At the HISS level, Zr3ON (space group R-3) shows a volume of 14.2 Å3/atom.